| Formula | Space group | Method | Result |
|---|---|---|---|
| Ge₃SbO₄F₃ | R3 | rev-vdW-DF2 | volume 16.4 Å³ per atom |
| AlZnCo₂Ir₂Ti₂ | P-4m2 | MS0 | magnetic moment 0.13 μB per atom |